normal spinel manganese gallate by WC (remark: not the ground state) -> largest spin moment on one atom 4.110 μB; vs lab value: ordered moment 3.6 μB (cubic, for Mn, 4.2 K)
IGZO [R3m] by PET-MAD-S 1.6+D3(BJ) (machine-learned potential) (remark: without LO-TO splitting) -> highest zone-center phonon 653 cm⁻¹
Sr2ZrRuO6 [I4/m] by MACE-MPA-0 (machine-learned potential) -> volume 13.5 Å³ per atom
Sr<sub>5</sub>SnO<sub>6</sub>, atomically thin sheet by DFT-PBE -> electron effective mass 1.41 electron masses
ZrCo<sub>2</sub> [Fd-3m] by SevenNet-0 (machine-learned potential) -> longitudinal speed of sound in a polycrystal 5.209 km/s, transverse speed of sound in a polycrystal 2.320 km/s, elastic Debye temperature 324.5 K; vs lab value: Debye temperature 420 K (from elastic constants)
GaBiO<sub>4</sub> [P3<sub>1</sub>21] by SevenNet-0 (machine-learned potential) -> elastic constant C44 6.27 GPa, Poisson's ratio (Hill average) 0.373, longitudinal speed of sound in a polycrystal 2.133 km/s, transverse speed of sound in a polycrystal 0.961 km/s, elastic Debye temperature 127.9 K
RuCu9Al2 [P-3m1], at 5 GPa by DFT-PBEsol -> density of states within about 0.4 eV of the Fermi level 0.465 states/eV per atom
NiAl2 [I4/mmm] by DFT-PBEsol -> density of states within about 0.2 eV of the Fermi level 0.263 states/eV per atom, mean Fermi velocity 7.943 10⁵ m/s